First-principles data

When a nanosheet of ordered Zr0.5Ti0.5SeTe (P2/m) (thickness 1 layer) is calculated with r²SCAN+SOC (remark: doubtful: it includes the strain energy of another functional's geometry), the formation enthalpy is -1.15 eV/atom. We ran PBEsol on ordered YCdAl0.25Ga0.75 (Imm2) and found that its formation enthalpy is -0.49 eV/atom. We ran PET-OMat-S+D3(BJ) (machine-learned potential) on FeTa2S6 (Cm) and found that its formation enthalpy is -0.99 eV/atom. When RhPd3As8 (R-3) is calculated with r2SCAN, the formation enthalpy is -0.39 eV/atom. When ordered Zr3Sn0.5Ge0.5Si (Amm2) is calculated with MACE-MPA-0 (machine-learned potential), the formation enthalpy is -0.76 eV/atom. We ran SCAN+rVV10 on ZrNb2VN4 (Pmm2) (remark: doubtful: it includes the strain energy of another functional's geometry) and found that its formation enthalpy is -1.44 eV/atom. When Hf3Pt2Se10 (C2/m) is calculated with r²SCAN+D3(BJ), the formation enthalpy is -1.09 eV/atom. When A15 V3Pd (Pm-3n) is calculated with RPA@r²SCAN (remark: doubtful: it includes the strain energy of another functional's geometry), the formation enthalpy is -0.17 eV/atom. When Mg4Zn3Cd3Se8Te2 (Cm) is calculated with SevenNet-l3i5+D3(BJ) (machine-learned potential), the formation enthalpy is -0.75 eV/atom. When NiN2S2 (C2/m) is calculated with PET-OMat-S+D3(BJ) (machine-learned potential), the formation enthalpy is -0.24 eV/atom. We ran r2SCAN on Ba3ScAlO6 (Cmcm) and found that its formation enthalpy is -3.23 eV/atom. We ran HSE06 on Co6Ni5 (P-1) (remark: doubtful: it includes the strain energy of another functional's geometry) and found that its formation enthalpy is -0.09 eV/atom. We ran r2SCAN on RbLiZnTeS (C2221) and found that its formation enthalpy is -1.16 eV/atom. We ran PBEsol on ordered MgZr0.5Ti0.5O3 (P21/c) and found that its formation enthalpy is -3.02 eV/atom. We ran rVV10 on a nanosheet of V2MoS6 (C2/m) (thickness 1 layer) and found that its formation enthalpy is -0.82 eV/atom. When Ta3W4N7 (P-6m2) is calculated with PBEsol, the formation enthalpy is -0.71 eV/atom. When UN2 (Fm-3m) is calculated with r2SCAN, the formation enthalpy is -1.56 eV/atom. When a nanosheet of Hf2TiSe4Te2 (C2/m) (thickness 1 layer) is calculated with rev-vdW-DF2 (remark: doubtful: it includes the strain energy of another functional's geometry), the formation enthalpy is -1.01 eV/atom. When BaSrAg6In (P3m1) is calculated with OFR2, the formation enthalpy is -0.21 eV/atom. We ran SevenNet-0 (machine-learned potential) on PdAsO4 (I41md) and found that its formation enthalpy is -0.77 eV/atom. When TaSn2S2Se4 (C2/m) is calculated with r²SCAN+D3(BJ), the formation enthalpy is -0.61 eV/atom. We ran HSE06 on ordered MgCo2As1.5P0.5 (Amm2) (remark: doubtful) and found that its formation enthalpy is -0.27 eV/atom. When ScPtAu (I4mm) is calculated with PET-OMat-S (machine-learned potential), the formation enthalpy is -0.93 eV/atom. We ran MACE-MPA-0 (machine-learned potential) on Ti4CrN5 (I4/mmm) (remark: not the ground state) and found that its formation enthalpy is -1.51 eV/atom.